Calculated properties

Q: What does DFT (r2SCAN) give for Ti$_{2}$Ta$_{3}$B$_{6}$ [Cmmm, No. 65]?
A: The mean Bader charge (Ti) is 1.38 e, the mean Bader charge (Ta) is 1.19 e and the mean Bader charge (B) is -1.05 e.